- C4H2P2OCl4 in P-421m: r2SCAN+rVV10 electron density of states mass 8.8 m_e, effective density of conduction states at 300 K 6.6e+20 per cm³, distance to the next conduction band 0.00 eV, hole mass 15 m_e, hole density of states mass 18 m_e, effective density of valence states at 300 K 1.9e+21 per cm³